crystal	space group	case	functional	result
cubic RuCo2Ga	Fm-3m	-	TPSS	average DOS within approximately ±0.2 eV of the Fermi level 0.599 states/eV per atom; average Fermi velocity 3.930 10⁵ m/s; spin polarization near EF -18.53 %; maximum local spin moment 1.501 Bohr magnetons
cubic ordered LaIn0.5Al0.5	Fm-3m	-	HSE	average DOS within approximately ±0.2 eV of the Fermi level 0.286 states/eV per atom; average Fermi velocity 5.810 10⁵ m/s
4H hexagonal Ag	-	uniaxially strained by +1.2% along [11-20]	HSE	average DOS within approximately ±0.2 eV of the Fermi level 0.238 states/eV per atom; average Fermi velocity 14.82 10⁵ m/s; energy relative to the unstrained structure 0.443 meV/atom; uniaxial stress σ (positive in tension) 0.800 GPa
ScZr2N3	P-3m1	-	r²SCAN	average DOS within approximately ±0.2 eV of the Fermi level 0.258 states/eV per atom; Voigt–Reuss–Hill shear modulus 168.0 GPa; Young's modulus (Voigt–Reuss–Hill average) 410.2 GPa; second-order elastic constant C11 463.9 GPa; second-order elastic constant C12 130.2 GPa; second-order elastic constant C13 141.5 GPa